Simulation summary

Q: What does r2SCAN+rVV10 give for a gain peak (mostly the Si-H stretch of SiH bonded to three Si) in the infrared difference spectrum (after less before, reacting groups only, field normal to the surface, 20 cm-1 line width) of the step SiH4(g) → SiH3* + H* (at neighbouring atoms of two dimers in one row (bare Si and bare Ge)) on bare Si(001) slab with the (2×1) reconstruction (2.4 nm² cell) (remark: the product may have lower forms)?
A: The harmonic frequency ω is 2148 1/cm.

Q: What does RPBE at r2SCAN's lattice give for the complex formed by substitutional C on the O site and a H interstitial defect in alpha-quartz SiO2 (P3221, #154) (charge -1, C1 symmetry, local vibrational mode: the 2nd highest of 2, a bend or wag of H across its bond to C, in a phonon gap) (remark: its lab check passed, but had no case like this)?
A: The harmonic frequency ω is 912 1/cm.